Computed values

Ti2Pt2GeSi [R3m], neutral Ge vacancy, 24-atom cell, from the pure elements; PET-MAD-S 1.6+D3(BJ) (machine-learned potential); E_form 3.61 eV
rhombohedral GeSb2S4 [R3m, rhombohedral], neutral interstitial oxygen atom (O_i), pure-element reservoirs, 28-atom supercell; SevenNet-l3i5 (machine-learned potential) (remark: doubtful: it includes the strain energy of another functional's geometry); E_form -0.99 eV
orthorhombic HfSnGe2O8 [Cmm2, orthorhombic], neutral oxygen-site vacancy (V_O) (site 2 of 4), pure-element reservoirs, 24-atom supercell; LDA (remark: doubtful: it includes the strain energy of another functional's geometry); E_form 4.80 eV
NbSe2, neutral niobium-site vacancy (V_Nb) in a sheet, supercell of 36 atoms, under niobium-rich conditions; PBEsol; E_form 5.16 eV
InGaP2 [P3m1], neutral In vacancy (site 1 of 2), 32-atom cell, from the pure elements; LDA; E_form 3.66 eV
monoclinic InCu7O4 [C2/m, monoclinic], neutral oxygen-site vacancy (V_O) (3-fold site), pure-element reservoirs, 24-atom supercell; SevenNet-l3i5 (machine-learned potential) (remark: doubtful: it relaxed to a cell whose proportions differ from the given one's by over 8%); E_form 2.20 eV
zinc-blende TiC, neutral titanium-site vacancy (V_Ti), supercell of 32 atoms, under titanium-rich conditions; MACE-MPA-0 (machine-learned potential); E_form 6.29 eV
monoclinic ordered SnS1.25Se0.75 [Pm, monoclinic], neutral selenium-site vacancy (V_Se) (site 2 of 3), pure-element reservoirs, 24-atom supercell; PET-OMAD-S+D3(BJ) (machine-learned potential); E_form 1.38 eV